We ran r2SCAN on 3R-CaSi2 [R-3m] and found that its density of states within about 0.2 eV of the Fermi level is 0.189 states/eV per atom, its mean Fermi velocity is 4.025 10⁵ m/s, its Drude plasma energy (mean over directions) is 2.074 eV, its Drude plasma energy (in the basal plane) is 1.809 eV, its Drude plasma energy (along c) is 2.521 eV and its resistivity times mean free path, ρλ (mean over directions) is 50.16 10⁻¹⁶ Ω m².

When AlB2-type TaB₂ [P6/mmm] (P = 3 GPa) is calculated with r2SCAN, the density of states within about 0.2 eV of the Fermi level is 0.317 states/eV per atom and the mean Fermi velocity is 9.079 10⁵ m/s.

When AgCuIn2 [P3m1] is calculated with r2SCAN, the density of states within about 0.2 eV of the Fermi level is 0.334 states/eV per atom, the Drude plasma energy (mean over directions) is 8.115 eV, the Drude plasma energy (in the basal plane) is 8.254 eV, the Drude plasma energy (along c) is 7.830 eV, the resistivity times mean free path, ρλ (mean over directions) is 9.342 10⁻¹⁶ Ω m² and the resistivity times mean free path, ρλ (in the basal plane) is 9.022 10⁻¹⁶ Ω m².

When AuCu3-type In₃Y (ε_biax = -4.5% in the (001) plane) is calculated with WC, the density of states within about 0.2 eV of the Fermi level is 0.511 states/eV per atom.

When SnCd₃Se₄ [P4/mmm] is calculated with PBEsol, the density of states within about 0.2 eV of the Fermi level is 0.166 states/eV per atom, the shear modulus (Hill average) is 28.99 GPa, the Young's modulus (Hill average) is 75.95 GPa, the elastic constant C11 is 98.88 GPa, the elastic constant C12 is 59.89 GPa and the elastic constant C13 is 38.18 GPa.

When VNbTi₂N₄ [Cmmm] is calculated with PBEsol, the density of states within about 0.2 eV of the Fermi level is 0.490 states/eV per atom, the shear modulus (Hill average) is 185.3 GPa, the Young's modulus (Hill average) is 465.1 GPa, the Poisson's ratio (Hill average) is 0.255, the longitudinal speed of sound in a polycrystal is 9.289 km/s and the transverse speed of sound in a polycrystal is 5.325 km/s.

When alpha-Ta is calculated with r2SCAN, the density of states within about 0.2 eV of the Fermi level is 1.264 states/eV per atom and the mean Fermi velocity is 6.125 10⁵ m/s.

We ran r2SCAN on AlB2-type HfB₂ (P = 10 GPa) and found that its density of states within about 0.2 eV of the Fermi level is 0.093 states/eV per atom, its Drude plasma energy (mean over directions) is 4.933 eV, its Drude plasma energy (in the basal plane) is 5.022 eV, its Drude plasma energy (along c) is 4.752 eV, its resistivity times mean free path, ρλ (mean over directions) is 21.29 10⁻¹⁶ Ω m² and its resistivity times mean free path, ρλ (in the basal plane) is 20.57 10⁻¹⁶ Ω m².

When PdTe₂ [P-3m1] (uniaxially strained by -3% along [11-20]) is calculated with PBE, the density of states within about 0.2 eV of the Fermi level is 0.488 states/eV per atom, the mean Fermi velocity is 6.573 10⁵ m/s, the energy relative to the unstrained cell is 4.825 meV/atom and the uniaxial stress, positive in tension is -2.015 GPa.

We ran r2SCAN on Ta₂Nb [P-3m1] (same cell size and shape as NbMo₂) and found that its density of states within about 0.2 eV of the Fermi level is 1.109 states/eV per atom, its mean Fermi velocity is 4.371 10⁵ m/s, its Drude plasma energy (mean over directions) is 7.683 eV, its Drude plasma energy (in the basal plane) is 7.705 eV, its Drude plasma energy (along c) is 7.640 eV and its resistivity times mean free path, ρλ (mean over directions) is 5.218 10⁻¹⁶ Ω m².

We ran PBE on AlCuRh [F-43m] and found that its density of states within about 0.2 eV of the Fermi level is 0.454 states/eV per atom and its mean Fermi velocity is 5.748 10⁵ m/s.

When Mo3Ir [Pm-3n] (on the lattice of Nb3Ir) is calculated with LDA (remark: doubtful), the density of states within about 0.2 eV of the Fermi level is 1.244 states/eV per atom.